## Pt3AgO in P2/m, #10
r2SCAN results
remark: the magnetic order is undecided
abs((N_↑ − N_↓)/(N_↑ + N_↓)) at EF: 9 %

## La3Th4Ga3 in P2_1/m, #11
r2SCAN results
remark: the magnetic order is undecided
abs((N_↑ − N_↓)/(N_↑ + N_↓)) at EF: 12 %
ferromagnetic stabilization energy relative to the lowest competing magnetic order: 0.0 meV per magnetic atom

## LaHg2 in P6/mmm
r2SCAN results
abs((N_↑ − N_↓)/(N_↑ + N_↓)) at EF: 23 %
ferromagnetic stabilization energy relative to the lowest competing magnetic order: 8 meV per magnetic atom

## Mn2IrAl in I-4m2
r2SCAN results
abs((N_↑ − N_↓)/(N_↑ + N_↓)) at EF: 63 %
ferromagnetic stabilization energy relative to the lowest competing magnetic order: -126 meV per magnetic atom

## Mg2WFe in P4/nmm, #129
r2SCAN results
remark: the magnetic order is undecided
abs((N_↑ − N_↓)/(N_↑ + N_↓)) at EF: 20 %
ferromagnetic stabilization energy relative to the lowest competing magnetic order: 0.0 meV per magnetic atom

## CoRu2S6 in Pbca, #61
r2SCAN+rVV10 results
remark: the magnetic order is undecided
abs((N_↑ − N_↓)/(N_↑ + N_↓)) at EF: 99 %

## CaCoCrVSe6 in Cm
r2SCAN results
remark: the magnetic order is undecided
abs((N_↑ − N_↓)/(N_↑ + N_↓)) at EF: 45 %

## CoAgAs in P2_1/c, #14
r2SCAN+rVV10 results
abs((N_↑ − N_↓)/(N_↑ + N_↓)) at EF: 31 %

## Lu4V4GeSi3 in Amm2, #38
r2SCAN results
abs((N_↑ − N_↓)/(N_↑ + N_↓)) at EF: 5 %

## KBa3Ni2Sb2O12 in R3m
r2SCAN results
abs((N_↑ − N_↓)/(N_↑ + N_↓)) at EF: 0.00 %